Calculated properties

We ran PBE+D3(BJ) on AlRbPBr in Cc and found that its theoretical E_gap is 2.08 eV.
We ran r²SCAN on NbTaCN in Cm (uniaxial strain ε = +1.2% along [100]) and found that its DOS within ~0.2 eV of E_F is 0.520 states/eV per atom and its mean carrier speed at the Fermi energy is 3.410 10⁵ m/s.
When Al2InScN4 in P3m1 is calculated with r²SCAN, the theoretical direct band gap is 2.057 eV.
When inverse perovskite InSc3N ((001)-plane biaxial strain: -1%) is calculated with PET-OMat-S (machine-learned potential), the energy difference ΔE with respect to the unstrained lattice is 2.726 meV per atom and the mean biaxial stress (tension positive) is -2.480 GPa.
When a sheet of NbSe2 (-2.4% biaxial strain in its plane) is calculated with PBE, the lowest q = 0 optical phonon frequency ν_opt (minus sign if imaginary) is 128.8 cm⁻¹.
When NiPd2Mn in Pmm2 is calculated with PBEsol, the net magnetic moment μ is 1.16 μB/atom.
When ordered CuGa1.5Al1.5 in P-4m2 is calculated with WC (remark: doubtful: it includes the strain energy of another functional's geometry), the enthalpy of formation is 0.02 eV/atom.
When Sn2Zn2P3As in C2 ((010)-plane biaxial strain: +2%) is calculated with PBE, the cell volume per atom is 24.7 Å^3/atom.
We ran vdW-DF-cx on ordered Ta0.5Nb0.5N in P-6m2 and found that its DOS within ~0.2 eV of E_F is 0.192 states/eV per atom and its mean carrier speed at the Fermi energy is 4.399 10⁵ m/s.
We ran PBE on TiHfPb2O6 in Pmm2 and found that its cell volume per atom is 13.9 Å^3/atom.
When MoCrMg2O8 in Amm2 (uniaxial strain ε = -1.5% along [100]) is calculated with PBEsol, the theoretical E_gap is 2.59 eV.
We ran PBEsol on V3ZrSi8 in C222 and found that its density is 4.829 g/cm^3, its average nearest-neighbor distance is 2.505 Å, its unit cell dimension a is 4.656 Å, its lattice constant b is 8.512 Å, its c-axis lattice parameter is 8.134 Å and its V-site bond distance averaged over the first neighbor shell is 2.735 Å.
When ordered W0.8Mo0.2N in P-6m2 (uniaxial strain ε = +1% along [0001]) is calculated with SCAN, the DOS within ~0.2 eV of E_F is 0.508 states/eV per atom.
We ran PBEsol on corundum-type Ta2Mg4O9 and found that its theoretical direct band gap is 4.234 eV.
When Sn2Cu3Ni3 in Pm is calculated with MACE-MPA-0 (machine-learned potential) (remark: without LO-TO splitting), the highest optical phonon frequency at Γ is 214 cm⁻¹.
When MoW2S6 in P3m1 ((0001)-plane biaxial strain: +3%) is calculated with rVV10, the lowest q = 0 optical phonon frequency ν_opt (minus sign if imaginary) is 21.59 cm⁻¹.
When Al3As2Sb in Imm2 is calculated with MACE-MPA-0 (machine-learned potential), the bulk elastic modulus is 68 GPa.
When Ge5Si7 in P3m1 is calculated with GFN1-xTB (tight binding) (remark: doubtful: the gap is so narrow that the bands may be inverted), the directionally averaged hole effective mass (harmonic mean) is 0.199 m₀.
When Au6AgRbS4 in Cm (uniaxial strain ε = -2% along [010]) is calculated with PBE, the energy difference ΔE with respect to the unstrained lattice is 5.377 meV per atom and the uniaxial stress (tension positive) is -3.055 GPa.
When Mg2SiGeN4 in Pc ((010)-plane biaxial strain: +1.5%) is calculated with PBE+D3, the energy difference ΔE with respect to the unstrained lattice is 4.763 meV per atom and the mean biaxial stress (tension positive) is 4.339 GPa.
When Zn2MgO3 in Cmc21 (uniaxial strain ε = -2% along [010]) is calculated with rigid-ion Morse (force field), the cell volume per atom is 11.7 Å^3/atom.
When ordered GaTe0.5S0.5 in Ima2 is calculated with PBEsol (remark: doubtful: the gap is so narrow that the bands may be crossed or inverted), the theoretical direct band gap is 0.042 eV.
When ordered Cd0.5Zn0.5Se in P63mc is calculated with PBEsol (remark: without LO-TO splitting), the highest optical phonon frequency at Γ is 232 cm⁻¹.
When Ga2AlN3 in P63mc (-1% biaxial strain in the (10-10) plane) is calculated with PBEsol, the electron effective mass is 0.22 m₀.